Calculations on Ga substituting for Ge (site 1 of 6) in Ge6STe5 [P1] (1 in 12) with DFT-PBEsol yield a calculated gap between filled and empty levels of 0.000 eV.
Calculations on neutral carbon on the silicon site in orthorhombic carborundum (SiC) [Cmmm, no. 65] (simulation box of 28 atoms) with DFT-r2SCAN yield a calculated gap between filled and empty levels of 0.063 eV.
With HSEsol, we obtain for arsenic incorporated on the sulfur sublattice (site 2 of 2) in 4H-stannic sulfide [P6<sub>3</sub>mc, no. 186] (1 in every 16 substituted) a calculated gap between filled and empty levels of 0.000 eV and a largest spin moment on one atom of 0.273 μB.
With DFT-PBE, we obtain for Co substituting for Al in In2AlSb3 [I-4m2] (1 in 5) a calculated gap between filled and empty levels of 0.000 eV.
With DFT-HSE06, we obtain for a neutral selenium-site vacancy in a sheet of HfSSe (simulation box of 36 atoms) (remark: doubtful: the step to a band edge, which was taken from another method's bands, may not hold here) a calculated gap between filled and empty levels of 0.154 eV.
Calculations on orthorhombic YInN<sub>2</sub> [Imm2, no. 44] with DFT-PBE yield a calculated gap between filled and empty levels of 0.048 eV.
Calculations on neutral molybdenum on the tungsten site in orthorhombic W<sub>2</sub>MoSi<sub>6</sub> [C222, no. 21] (simulation box of 36 atoms) with DFT-PBE yield a calculated gap between filled and empty levels of 0.000 eV.
With DFT-PBE, we obtain for a neutral sulfur-site vacancy (site 1 of 2) in trigonal Zn<sub>6</sub>S<sub>2</sub>Se<sub>3</sub>Te [P3m1, no. 156] (simulation box of 36 atoms) a calculated gap between filled and empty levels of 0.406 eV.
With SCC-DFTB+LJ (tight binding), we obtain for monoclinic carbon (C) [C2/m, no. 12] a calculated gap between filled and empty levels of 0.091 eV.
Calculations on a neutral selenium-site vacancy (7-fold site) in hexagonal K<sub>6</sub>MnSe<sub>4</sub> [P6<sub>3</sub>mc, no. 186] (simulation box of 44 atoms) with DFT-HSE06 (remark: doubtful: the step to a band edge, which was taken from another method's bands, may not hold here) yield a calculated gap between filled and empty levels of 0.257 eV.
With DFT-PBE, we obtain for bismuth incorporated on the tellurium sublattice (site 1 of 4) in monoclinic Cd<sub>5</sub>STe<sub>4</sub> [Cm, no. 8] (1 in every 12 substituted) (remark: doubtful: the moment doesn't fit the electron count, so bands are partly filled on this k-mesh) a calculated gap between filled and empty levels of 0.000 eV.
Calculations on iron incorporated on the magnesium sublattice in tetragonal MgZnSe<sub>2</sub> [P-4m2, no. 115] (dopant: Fe, 25%) with DFT-HSE06 yield a calculated gap between filled and empty levels of 2.563 eV, a net spin moment of the cell of 4 μB and a largest spin moment on one atom of 3.568 μB.
With DFT-PBEsol, we obtain for tin incorporated on the antimony sublattice in orthorhombic gallium(III) antimonide (GaSb) [Cmc2<sub>1</sub>, no. 36] (-1% equibiaxial strain parallel to (10-10), Sn doping level 6.25%) a calculated gap between filled and empty levels of 0.000 eV.
Calculations on rhombohedral diantimony triselenide [R-3m, no. 166] with DFT (LDA) (remark: doubtful: the k-points may have missed a band edge, or a crossing of bands) yield a calculated gap between filled and empty levels of 0.068 eV.
With GFN1-xTB (tight binding), we obtain for aluminum incorporated on the tin sublattice in rhombohedral SnSi<sub>7</sub> [R3, no. 146] (dopant: Al, 12.5%) a calculated gap between filled and empty levels of 0.000 eV.
Calculations on antimony incorporated on the cadmium sublattice in cubic cadmium gallium sulfide (CdGa<sub>2</sub>S<sub>4</sub>) [Fd-3m, no. 227] (dopant: Sb, 25%) with rSCAN yield a calculated gap between filled and empty levels of 0.000 eV.
With DFT-PBE, we obtain for Se substituting for As (site 3 of 3) in Al2AsSb [P1] (1 in 6) a calculated gap between filled and empty levels of 0.000 eV.
With DFT (LDA), we obtain for a neutral Te vacancy (next to 3 Sb) in ScGe2SbTe5 [P3m1] (36-atom cell) a calculated gap between filled and empty levels of 0.000 eV.
Calculations on Sn substituting for In in chalcopyrite AgInSe2 [I-42d] (1 in 8) with DFT-PBE yield a calculated gap between filled and empty levels of 0.000 eV.
With mBJ, we obtain for a neutral germanium-site vacancy (site 1 of 9) in monoclinic Ge<sub>9</sub>Si [Cm, no. 8] (simulation box of 30 atoms) a calculated gap between filled and empty levels of 0.000 eV.
With rev-vdW-DF2, we obtain for a neutral boron-site vacancy in trigonal Ga<sub>2</sub>BAs<sub>3</sub> [P3m1, no. 156] (simulation box of 24 atoms) a calculated gap between filled and empty levels of 0.000 eV.
With DFT (LDA), we obtain for neutral hafnium on the zirconium site in trigonal Hf<sub>2</sub>ZrSe<sub>6</sub> [P-3m1, no. 164] (simulation box of 36 atoms) a calculated gap between filled and empty levels of 0.085 eV.
With HSE06@PBE, we obtain for neutral hydrogen in an interstitial position in rhombohedral Pb<sub>2</sub>HfZrO<sub>6</sub> [R3m, no. 160] (simulation box of 30 atoms) a calculated gap between filled and empty levels of 1.046 eV, a net spin moment of the cell of 1 μB and a largest spin moment on one atom of 0.153 μB.
Calculations on selenium incorporated on the bromine sublattice (site 2 of 4) in monoclinic HfZrBr<sub>8</sub> [P2, no. 3] (1 in every 32 substituted) with PBE0@PBE yield a calculated gap between filled and empty levels of 2.111 eV, a net spin moment of the cell of 1 μB and a largest spin moment on one atom of 0.341 μB.
Calculations on an antimony substitutional in gray elemental selenium (1 in every 27 substituted) with mBJ yield a calculated gap between filled and empty levels of 0.000 eV.
With PBE0, we obtain for antimony incorporated on the bismuth sublattice (site 2 of 2) in tetragonal YScPt<sub>2</sub>Bi<sub>2</sub> [P-4m2, no. 115] (1 in every 8 substituted) a calculated gap between filled and empty levels of 0.000 eV.
With DFT-PBEsol, we obtain for Ga substituting for Sn (site 4 of 4) in Sn4SiGe3 [P3m1] (1 in 16) a calculated gap between filled and empty levels of 0.000 eV.
Calculations on a neutral I vacancy (site 2 of 2) in TlPbI3 [Cmcm] (30-atom cell) with PBEsol0 yield a calculated gap between filled and empty levels of 1.435 eV, a net spin moment of the cell of 1 μB and a largest spin moment on one atom of 0.249 μB.
Calculations on Ge substituting for Si (next to 6 Co, 1 Rh and 6 Si) in RhCo3Si4 [R3] (1 in 16) with DFT-PBE yield a calculated gap between filled and empty levels of 0.000 eV.
Calculations on neutral arsenic on the indium site (next to 1 As and 3 P) in monoclinic In<sub>2</sub>Ga<sub>3</sub>PAs<sub>4</sub> [Cm, no. 8] (simulation box of 30 atoms) with DFT-PBE yield a calculated gap between filled and empty levels of 0.000 eV.
Calculations on magnesium incorporated on the silicon sublattice (site 7 of 10) in triclinic GeCSi<sub>10</sub> [P1, no. 1] (1 in every 30 substituted) with revTPSS yield a calculated gap between filled and empty levels of 0.000 eV.
Calculations on phosphorus incorporated on the germanium sublattice (next to 3 Ge and 1 Si) in monoclinic Ge<sub>3</sub>Si [P2/m, no. 10] (1 in every 24 substituted) with DFT-PBE yield a calculated gap between filled and empty levels of 0.000 eV.